{"compound": "ordered Hf0.5Zr0.5O2", "space_group": "#7", "system": "vacancy on the O sublattice adjacent to substitutional Ta on the Hf site, polar orthorhombic phase, Hf and Zr in alternate (001) planes, charge -2, spin 1/2, on the O site with 1 Hf and 2 Zr at a mean 2.11 Å, about C1 symmetry, nucleus: O with 1 Hf at 2.05 Å, 1 Ta at 2.12 Å and 1 Zr at 2.15 Å, 2.12 Å from the atom with the most spin", "method": "PBEsol on HSE06 geometries", "remark": "the sign means little, as η is near 1", "quadrupole coupling eQVzz/h of ¹⁷O [MHz]": -1.88}
{"compound": "m-ZrO2", "system": "substitutional Hf on the Zr site adjacent to substitutional Ge on the Zr site, charge -1, spin 1/2, about C1 symmetry, nucleus: O with 3 Zr at 2.10 to 2.21 Å, 2.46 Å from the atom with the most spin", "method": "r2SCAN on HSE06 geometries", "remark": "this charge is never the stable one", "quadrupole coupling eQVzz/h of ¹⁷O [MHz]": -0.91, "net spin on the atom (in its Voronoi cell) [electrons]": 0.059}